Crystal & Symmetry & Theory & ΔE$_{f}$ [eV/atom] \\
\hline
Ca$_{3}$Cu$_{2}$As$_{4}$O$_{16}$ & P1, #1 & r²SCAN+U & -1.80 \\
In3Se2 & R-3m & r²SCAN+rVV10 & -0.39 \\